DFT results

Ga4Al2N4SbP (Cm), +3% (100) biaxial strain, out-of-plane dimension fixed by DFT (r2SCAN) => calculated band gap 0.00 eV
3R-WS2 (R3m), -2.4% biaxial strain in the (0001) plane by DFT-PBEsol => calculated band gap 1.08 eV; vs experimental value: unstrained WS2 (3R, R3m): optical gap 2.07 eV
Al7PAs6 (R3m) by DFT-PBEsol => calculated band gap 1.29 eV
MgCoGa (I4mm) by PBEsol+SOC => calculated band gap 0.00 eV
NaRuO3 (P2_1/m) by hybrid DFT (HSE06) (remark: doubtful) => calculated band gap 0.95 eV
CaLaRh2 (P4/mmm) by HSE03+SOC => calculated band gap 0.00 eV
ordered Mg0.5Hg0.5SnAs1.5P0.5 (P1) by HISS => calculated band gap 1.04 eV
Hf3Ge3N8 (R-3m), ε_biax = -3% in the (11-20) plane by hybrid DFT (HSE06) => calculated band gap 2.40 eV